With r2SCAN, we obtain for a (011)-oriented Ba6Mg7F26 surface [Immm] (outermost layer Ba (out of BaF2), subsurface 2 F, from the bulk band edges) a valence band maximum below the vacuum level of 7.87 eV.
With r2SCAN, we obtain for the (11-20) surface of La3CoGaS7 [P63] (ending in half a plane of S over half a plane of Co2Ga2S2, half a plane of S, La, 2 S, S, LaS, La, La, LaS, S, 2 S, La and 2 S, from the bulk band edges) a valence band maximum below the vacuum level of 5.60 eV.